Calculated properties

With DD-PBE0 on HSE06 geometries, we obtain for the v_Al-C_Al associate in alpha-aluminium oxide in R-3c, No. 167 (charge 0, spin 1, about C1 symmetry, nucleus: O with 4 Al at 1.86 to 2.04 Å, 9.98 Å from the atom with the most spin) (remark: the ground state is unsure) an isotropic ¹⁷O hyperfine coupling a of -14.9 MHz, an axial ¹⁷O hyperfine coupling b (A∥ = a + 2b) of -10.2 MHz, a quadrupole coupling eQVzz/h of ¹⁷O of 3.07 MHz and a net spin on the atom (in its Voronoi cell) of 0.114 electrons.

With r2SCAN on HSE06 geometries, we obtain for the Cu_i-Al_Hf associate in m-hafnium dioxide (charge -1, spin 1/2, about C1 symmetry, nucleus: O with 4 Hf at 2.08 to 2.29 Å, 2.47 Å from the atom with the most spin) (remark: this charge is never the stable one; in a test radical the isotropic part was over 25% off the all-electron value) an isotropic ¹⁷O hyperfine coupling a of -44.1 MHz and an axial ¹⁷O hyperfine coupling b (A∥ = a + 2b) of -8.79 MHz.